First-principles data

Formula	Symmetry	System	Functional	Remark	Computed E_g,surf [eV]
(001) TiPbO3 surface	P21/m, #11	O termination above O and Pb	DFT (r2SCAN)	-	2.72
(010) IOF3 surface	P212121, #19	F termination above F, I and O	r²SCAN+rVV10	-	3.97
(100) Cu2Ba2O5 surface	Pna21, #33	O (out of BaO) termination above Cu, Ba (out of BaO) and O	DFT (r2SCAN)	-	0.77
(100) ZrSi2O6 surface	C2/c, #15	2 O termination above Si and O	DFT (r2SCAN)	-	4.83
(101) AuPS4 surface	P-1, #2	S termination above 2 S	r²SCAN+rVV10	-	1.15
(010) ordered ZnSn0.5Ge0.5N2 surface	Pmn21, #31	Zn2N2 termination above SnGeN	DFT (r2SCAN)	-	1.03
(001) trirutile CoSb2O6 surface	-	half a plane of CoO2 termination above SbO2	r²SCAN+U	-	1.18
tetragonal spinel LiZnNbO4	P4322	(110) surface, ending in half a plane of Zn over Li2O2	DFT (r2SCAN)	-	3.43
(110) W2InLiO8 surface	C2/c, #15	O termination above O	DFT (r2SCAN)	-	3.32
Ga2SbP	I-42d	(110) surface, ending in Ga over SbP	DFT (r2SCAN)	-	0.95
(111) Sm3RbF10 surface	Fm-3m, #225	3 F termination above 3 F and RbSm3	DFT (r2SCAN)	4f levels left out	7.50
(100) AlScSr2Se5 surface	Cmc21, #36	half a plane of AlScSr2Se5 termination above AlScSr2Se5	r²SCAN+rVV10	-	1.66
(010) SnAuF6 surface	P-1, #2	F termination above F and F	r²SCAN+rVV10	-	1.53
(010) Al2Cs2Si3O10 surface	Fdd2, #43	AlO termination above O	DFT (r2SCAN)	-	4.13
La5Nb2O12	C2/m	(100) surface, ending in 2 La over 4 O	DFT (r2SCAN)	The ionisation energy lies outside the usual range, so it may be wrong	0.70
(101) Sn2PtRuNb2 surface	I-42d, #122	half a plane of NbSn termination above Pt, NbSn and Ru	DFT (r2SCAN)	-	0.00